Calculations on a two-dimensional structure of monoclinic I3NbTe [P2/c] (2 monolayers) with rev-vdW-DF2 yield an ionization potential (IP) of 5.22 eV.
Calculations on the neutral Ta vacancy in hexagonal Nb2S8TaW [P-6m2] (48-atom supercell, referenced to the pure elements) with HSE06+D3(BJ) (remark: doubtful: it includes the strain energy of another functional's geometry) yield a ΔE_f of 6.60 eV.
Calculations on Hf substituting for Sc in Sc2RhGa8 [Cmmm] (1 in 6) with BEEF-vdW yield a N(E) within ~0.4 eV of E_F of 0.331 states/eV per atom.
Calculations on a neutral Kr interstitial in RbLiPbCl6 [P312] (27-atom cell, from the pure elements) with SevenNet-l3i5 (machine-learned potential) yield a ΔE_f of 1.45 eV.
Calculations on tetragonal Cu4PtRh(110) [P4/mmm] (5.7 Å thick layer) with r2SCAN yield a surface energy σ of 1.97 J/m2.
Calculations on Nb at the Ti position in tetragonal CuSn4Ti [P4/mcc] (1 of 4 replaced) with SOGGA (remark: doubtful: it includes the strain energy of another functional's geometry) yield a ΔE_sub of 0.32 eV.
With r²SCAN+D3(BJ)-ATM, we obtain for a neutral P vacancy (next to 3 Al and 1 In) in InAl5P2Sb4 [P1] (36-atom cell, from the pure elements) (remark: doubtful: it includes the strain energy of another functional's geometry) a ΔE_f of 3.32 eV.
With optB88-vdW, we obtain for monoclinic C2Mo2NbW(001) [P21] (18.2 Å thick layer) (remark: doubtful: it includes the strain energy of another functional's geometry) a surface energy σ of 3.32 J/m2.